formula	symmetry	system	functional	remark	result
Rh	Fm-3m	C-F pair (interstitial C and F off-centre on a vacant Rh site), 108-site supercell	RPBE on rescaled r²SCAN geometries	not checked against measurements; may include binding to the vacancy beside F; only an order of magnitude, with no vibrational entropy	equilibrium log₁₀[c_pair/(c1 c2)] in dilute solution at 100 °C (c1 and c2 for unpaired atoms, all concentrations per host atom) 5.3; equilibrium log₁₀[c_pair/(c1 c2)] in dilute solution at 400 °C (c1 and c2 for unpaired atoms, all concentrations per host atom) 3.2
MeOH adsorbed on GaN(0001), with three Cl for every four top Ga atoms	-	molecular adsorption, coverage 0.95 nm⁻²	r²SCAN+rVV10	not checked against measurements; the slab has an unscreened polarization field; at best metastable, as a reacted form is lower in r2SCAN+rVV10	adsorption energy, negative when adsorption is favourable -0.64 eV
AlF3 (aluminum trifluoride)	-	F PKA, α-AlF3, recoil atom with 2 Al neighbours, 176 atoms, 0 K, launched along [0.76 0.24 -1 0.91] at 28° to the nearest bonded neighbour, passing 0.7 Å from the F atom 5.0 Å along the track, one 46.9 eV trajectory	r²SCAN molecular dynamics	-	time of maximum E_pot 65.3 fs; PKA displacement magnitude Δr at maximum E_pot 3.37 Å; Al–Al distance of closest approach in the simulation cell 2.77 Å; minimum Al–F distance reached in the cell 1.15 Å; F–F distance of closest approach in the simulation cell 1.25 Å
Ag_4 on β-Si3N4(10-10) (4.5 NH2 nm⁻² and 4.5 NH nm⁻²)	-	lowest-energy structure found, unreacted with the surface	rev-vdW-DF2	the same calculation in r2SCAN+rVV10 missed its lab check; may include a change of the surface itself	reaction energy for cluster(N) → cluster(N−1) + isolated adatom, all adsorbed 1.83 eV